DFT results

formula  symmetry  method  remark  maximum zone-center phonon frequency (no LO-TO splitting) [cm^-1]
TiCrSi₃C₅  No. 156  r2SCAN meta-GGA  without LO-TO splitting  830